DFT results

- a vacancy of In in free-standing monolayer InSe: HSE equilibrium charge state at midgap -1 e, most positive stable charge state 1 e, lower limit of the stable charge-state range -1 e
- Cl:Si0.5Ge0.5(100)-(2×1) with both atoms of every dimer singly Cl-terminated, surface Cl atom (bonded to Ge; 0.1 Å below the surface's top heavy atom; one of 4 alike): PBEsol ΔSCF on r²SCAN+rVV10 geometries (remark: one random arrangement of the alloy) Cl 2p3/2 BE (vs. E_vac, one-point calibration to experiment) 204.11 eV
- free-standing (100) slab of polar orthorhombic (Pca21) Hf0.5Zr0.5O2 with 8 cation layers, c as the polar axis, Hf and Zr alternating plane by plane, 2 O removed from each face of the 26 Å² slab cell with 2 F added for each one: r²SCAN+rVV10 (remark: not checked against measurements) average bond length in cation layer 7 from the positive polar surface 2.142 Å, average bond length in cation layer 8 from the positive polar surface 2.085 Å
- adsorbate-free Rh(111), surface Rh atom (bonded to H and 9 Rh; level with the adsorbate-free surface's top heavy atom; one of 2 alike) beside reacted HCOOH (split into CHO2 (on Rh) and H (on Rh)), adsorbed at an areal density of 1.01/nm²: r²SCAN on r²SCAN+rVV10 geometries (remark: other products may be lower) ground-state Bader charge of Rh 0.01 e, QTAIM charge of Rh in the presence of the core hole, including the hole's charge -0.11 e, peak-to-peak variation of the initial-state rhodium 3d5/2 shift among like atoms 0.08 eV
- W(110) surface reaction H* + AlBr* → HBr* + Al*: RPBE//rev-vdW-DF2 (remark: probably too high; no saddle, and the path may rise further; the top lies below the separated reactants or products) peak energy of the proposed reaction pathway with respect to the separately adsorbed reactants 2.39 eV
- Mo(111) with adsorbed CCHCHCHCCHO: rev-vdW-DF2 d_min(C–Mo), adsorbate C to surface Mo 2.12 Å, d_min(H–Mo), adsorbate H to surface Mo 2.17 Å, d_min(O–Mo), adsorbate O to surface Mo 1.99 Å, longest carbon-carbon bond length in the adsorbate 1.45 Å, C–O bond length in the adsorbate 1.34 Å
- Ti3AlC(001)/monoclinic HfO2(001)/Ti3AlC(001), Ti atom (bonded to 1 C at 2.13 Å, 1 O at 2.41 Å and 4 Al at 2.76 to 3.10 Å; bonded to the added O; in the electrode's outer plane) at interstitial O (2.1 Å into the monoclinic HfO2(001) from the electrode's outer plane) in a stack: PBEsol ΔSCF on r²SCAN geometries (remark: atoms' shifts narrowly missed their lab check; one small model of the interface; includes a wider rearrangement of the stack; the stack's own moments are left out) Ti 2p3/2 CEBE (zero at E_F, scale calibrated to one measured line) 454.80 eV, shift in the titanium 2p binding energy from its average in the interior of the electrode in the structure without the defect 0.21 eV, Ti 2p binding energy shift due to initial-state effects, relative to the line averaged over the electrode interior before the defect is introduced 0.47 eV, total minus initial-state Ti 2p core-level shift, both measured from the mean line inside the electrode in the defect-free model -0.26 eV
- BN [F-43m], Ga on B's site, neutral, 1e20 defects/cm³: r²SCAN + T-matrix and Boltzmann transport (remark: this method missed its lab check) thermal conductivity (lattice part, 200 K) 513 W/m·K, thermal conductivity (lattice part, 400 K) 309 W/m·K, thermal conductivity (lattice part, 600 K) 262 W/m·K
- the reaction HI* + O* → OH* + I* on Al/Ir-terminated IrAl(110): optB88-vdW//rev-vdW-DF2 (remark: the same calculation in rev-vdW-DF2 missed its lab check; the top lies below the separated reactants or products) activation energy E_a (reference: reactants adsorbed separately) -0.05 eV
- fcc Ir(100)-(1×1)-O surface (one adatom per cell), (1×1) surface cell: PBEsol+SOC + Boltzmann transport (remark: the same calculation in r2SCAN missed its lab check; the layer's order was imposed; the layer has no moiré or disorder to scatter from) non-specularity 1 − p of electron scattering (0 if specular) 0.224, (ρ_film − ρ_0)·t/2 for a thick film with two identical surfaces 1.72 μΩ cm nm
- a-InGaZnO4 obtained at a quenching rate of 270 K ps⁻¹, O atom (neighbours In at 2.05 Å (which has 5 O), In at 2.08 Å (5 O), Zn at 2.14 Å (5 O)), sample 4, generated by quenching, no defect introduced: LAK ΔSCF on r²SCAN geometries (remark: not checked against measurements; a learned potential made the glass) O 1s chemical shift in binding energy, referenced to the average of all O sites in the defect-free film -0.77 eV
- α-quartz SiO2, P_O center, M_tot = 1 μ_B at q = +4, M_tot = 0 μ_B at q = +3, metastable state at q = +4: HISS (remark: it has rearranged away from the named sites; one charge is never the lowest (negative U); an unsure charge correction) configuration coordinate displacement ΔQ for the +4/+3 transition 14.11 amu^½ Å, maximum displacement of any atom between the q = +4 and q = +3 geometries 1.21 Å
- O2 interstitial in amorphous In-Ga oxide with a cation ratio of In:Ga = 1:5, cavity-adjacent position occupied in the 0 charge state by spin-triplet O2, both O atoms uncoordinated by metal, ε_F at the CBM, chemical potential taken from O2 gas: HSE (remark: a learned potential made the glass; not checked against measurements, and a related check on crystals missed; without dispersion; one site in one model) E_form, charge state 0 1.22 eV
- one Ca atom on free-standing pristine monolayer 1T-SnS2: RPBE on r²SCAN+rVV10 geometries (remark: not checked against measurements) penetration barrier through the sheet from the most stable site 2.55 eV
- monoclinic HfO2(-111) hydroxylated to 2.3 bridged and 2.3 terminal OH groups/nm², surface Hf atom (bonded to 6 O, and to N of the adsorbate; 1.7 Å below the adsorbate-free surface's top heavy atom; one of 2 alike) beside the adsorbed product of the step O-Hf(NMe2)3* → O-Hf(NMe2)(NMeCH2)* + HNMe2 (earlier: Hf(NMe2)4 binds at O-H and loses NMe2 as HNMe2), adsorbed at an areal density of 0.76/nm²: r²SCAN ΔSCF on r²SCAN+rVV10 geometries (remark: its lab check passed, but had no case like this; its calibration, in a metal, may not carry over; the product may have lower forms; less sure for a transition metal in a compound) Hf 4f7/2 XPS binding energy referred to the vacuum level of the surface before adsorption and calibrated to a single measured peak 21.19 eV
- one Hf atom on a defect-free, freestanding hexagonal SiO2 bilayer: rev-vdW-DF2 on r²SCAN+rVV10 geometries (remark: not checked against measurements; assumes that the spin changes freely; a lower state that displaces an atom of the sheet isn't counted) penetration barrier through the sheet from the most stable site 2.07 eV
- bare Pnma-NiSi(010) (shortest cell edge along b), O atom (bonded to S, and to Si of the surface) of intact adsorbed SOCl2, adsorbed at an areal density of 0.89/nm²: RPBE ΔSCF on r²SCAN+rVV10 geometries (remark: its lab check passed, but had no case like this; the thin slab distorts; the surface is metastable, as it has a lower form; at best metastable, as a reacted form is lower) oxygen 1s electron binding energy below the Fermi level after calibration against a single experimental peak 532.08 eV
- clean ruthenium (0001) surface, reaction Ru(EtCp)(NC4H4) → Ru(EtCp)* + NC4H4* (Ru(EtCp)(NC4H4) = (ethylcyclopentadienyl)(pyrrolyl)ruthenium) at a full inhibitor layer of bis(dimethylamino)dimethylsilane (bound by SiMe2(NMe2)2 → SiC6H17N2* + ½ H2; 1.9 per nm²), A = 1.57 nm² per cell: optB88-vdW//r²SCAN+rVV10 (remark: not checked against measurements; the inhibitors move aside, over an unknown barrier) E(adsorbed products) − E(separated reactants) -0.67 eV
- electron-impact ion-pair formation from gas-phase SrBr2 giving SrBr⁺ and Br⁻: PBE0-D3(BJ)//ωB97X-D3(BJ) (remark: not checked against measurements) 0 K thermochemical limit for the reaction 6.58 eV
- Hf0.5Zr0.5O2 in the tetragonal P42/nmc structure with Mn replacing 9.38% of the cations, charge-balanced by vacancies on 4.69% of the O sites, unstressed, disorder represented by a single Zr15Hf14Mn3O61 quasirandom cell: HSE (remark: the same calculation in r2SCAN+rVV10 missed its lab check; the tetragonal cell is distorted, and is tetragonal only on average; linear only in small fields) tr(ε^S)/3 (static, relative) 32.0, minimum principal value of the static relative permittivity tensor at fixed strain 24.9, intermediate principal static dielectric constant at constant strain 28.7, maximum principal value of the clamped static dielectric tensor (constant strain) 42.4
- gaseous GeCl3Br: PBE0-D3(BJ) Ge-Cl internuclear separation (center-ligand) 2.116 Å, Ge-Br internuclear separation (center-ligand) 2.264 Å, q_IAO of the central Ge 0.96 e, net atomic charge of the central germanium atom by Bader partitioning 1.89 e
- Ge(100)-(2×1) with one H on each dimer atom and adsorbed SiCl4, molecular adsorption, coverage 0.78 nm⁻²: rev-vdW-DF2//r²SCAN+rVV10 (remark: not checked against measurements) electronic adsorption energy ΔE_ads, exothermic negative -0.29 eV
- Mo_5 cluster on uncovered β-Mo2N(001), no chemical reaction with the support: r²SCAN+rVV10 (remark: this method missed its lab check; the slab's magnetism may be an artefact) energy of the heaped or upright form less the flat-lying form 0.06 eV
- gas-phase dissociative ionization e⁻ + CpH → C5H5⁺ (SMILES [C]1=CCC=C1) + H + 2 e⁻, parent molecule: cyclopentadiene: CCSD(T)//ωB97X-D3(BJ) 0 K thermochemical limit for the reaction 13.08 eV
- hydroxylated rutile SnO2(110), with 4.7 terminal OH and 4.7 bridging OH per nm², after adsorbing 3.1 HCl per nm², surface area of 1.29 nm² per cell: r²SCAN+rVV10 (remark: sensitive to the slab's thickness) valence band edge of the top half of the slab, referenced to the vacuum level -7.50 eV, lowest unoccupied state in the upper half of the slab, referenced to the vacuum level -5.66 eV
- aqueous cleavage of the Si-O bond of Si(OH)3-OB(OH)3⁻ (a cluster model of borosilicate glass) by water (helped by H3PO4), extra explicit waters: 3, etchant: 1 M, mechanism: associative: PBE0-D3(BJ)/SMD//B3LYP-D4 (remark: this method missed its lab check) relative Gibbs energy of the pre-reactive complex (25 °C, separated reactants as zero) -27.3 kJ/mol, Gibbs free energy of the first transition state (Si-O bond formation and H transfer) relative to the separated reactants at 25 °C 40.7 kJ/mol, ΔG(INT1, adduct) at 25 °C relative to separated reactants 40.3 kJ/mol, ΔG‡ of TS2 (2 H transfers) measured from the separated reactants at 25 °C 51.0 kJ/mol, ΔG of the second intermediate vs. separated reactants (adduct, 25 °C) 35.5 kJ/mol, Gibbs energy ΔG of the Si–O bond-breaking transition state TS3 at 25 °C referenced to infinitely separated reactants 38.9 kJ/mol
- Ag [Fm-3m], exchange of a solute Ni atom with a neighboring Ag vacancy, 2.9 Å hop along (0, 0.5, 0.5) in fractional coordinates: PBEsol + a wind-force scattering model (remark: the same calculation in r2SCAN missed its lab check; not relaxed in its magnetic state) electron-wind parameter K = ρZ_wind for I ∥ jump vector, counted negative when the wind drives the atom along the electron flow -175 μΩ cm
- Sc2Ni [Fd-3m], crystal structure from r2SCAN: LAK + Boltzmann transport with a constant relaxation time (remark: the same calculation in r2SCAN missed its lab check on Hall coefficients for a constant mean free path) normal Hall coefficient at 295 K (low field, negative for n-type conduction) 9.19 ×10⁻¹⁰ m³/C
- SiCl_ads → Cl_ads + Si_ads step on the Si-terminated Mo3Si(110) surface: optB88-vdW//rev-vdW-DF2 (remark: not checked against measurements) ΔE_rxn (species adsorbed separately) -0.07 eV
- aqueous cleavage of the P-O bond of [PH(O)(OH)-OPH(O)2]⁻ by water, direct mechanism in pure water, no adduct, 3 extra explicit H2O: ωB97M-V/SMD//B3LYP-D4 (remark: this method missed its lab check) Δ‡G at 25 °C (greatest increase from the reactants or any preceding local minimum) 93.3 kJ/mol, log10 of the pseudo-first-order Eyring rate constant per bond in s⁻¹ at 25 °C in pure water -3.6
- H2F3⁻-induced splitting of Si(OH)2F-OSiH3 (SiO2 model cluster) at its Si–O bond under aqueous conditions, extra explicit waters: 3, etchant: 1 M, mechanism: associative: ωB97M-V/SMD//B3LYP-D4 (remark: this method missed its lab check) gas-phase electronic contribution to the activation free energy at 25 °C -85.0 kJ/mol, continuum solvation component of the Gibbs free energy barrier at 25 °C 39.5 kJ/mol, ZPE correction to the activation free energy at 25 °C 15.7 kJ/mol, thermal enthalpy term ΔH‡_therm of the Gibbs energy of activation at 25 °C -4.5 kJ/mol, -TΔS term in the Gibbs free energy barrier at 25 °C 66.1 kJ/mol
- otherwise H-covered Si(110), band of the Si-H stretch of SiH bonded to three Si (2 modes per cell) at the reacting site after the step Cl* + H* → HCl(g) (at two bonded surface atoms (Ge-Cl and Ge-H)), 1.3 nm² cell: rev-vdW-DF2 (remark: the product may have lower forms) intensity-weighted average harmonic wavenumber 2064 1/cm